DFT results

Zn2OS in I-42d (-3.6% equibiaxial strain in (100)) was studied in HSE06 hybrid DFT, where its calculated E_gap equals 2.6 eV. In experiments on ZnO0.5S0.5 (alloy), the band gap is 2.6 eV (film).